DFT results

formula  space group  method  calculated bandgap [eV]
Sr10N5BrCl4  R-3m  HSE06  2.93
Cr2WF8  P-1  r2SCAN+U  1.33
K2MnInCl6  P-1  HSE06  2.14
Cs2SrU3Se8  R3m  HSE06  2.28
C16H14FeN5O3S  P-1  r2SCAN+rVV10  2.04
BaCa2PbI8  P2/m  r2SCAN+rVV10  3.28
BaH2P2O6·2H2O  C2221  HSE06  7.03
Y2ScAlO6  P21/c  HSE06  6.30
CaHfRh  P4/nmm  r²SCAN  0.00
KPdBrF2  Cmcm  HSE06  0.00
SrCrCuAs2  I-4m2  HSE06  0.00
LiPt2Al  I4/mmm  r²SCAN  0.00
Cs6Br2Cl3F  C2/m  HSE06  5.80
Na3LiNiTeO6  C2  HSE06  4.05
NaTlMgF6  P42nm  HSE06  5.47
C20H20CuN10O8  P-1  HSE06  3.29
Ti3Zn2In2  Cmmm  r²SCAN  0.00
CeNiBr6  P-31m  HSE06  2.27
Na2RhNpSe4  P2/m  HSE06  0.72
Li5NbO5  C2/m  GW (G₀W₀@r2SCAN)  5.43
Sr2LuSbO6  C2/m  HSE06  5.50
MgPd4In  Cmmm  r²SCAN  0.00
CoPt4  I4/m  r²SCAN  0.00
CsAgScCl5  C2/c  HSE06  4.15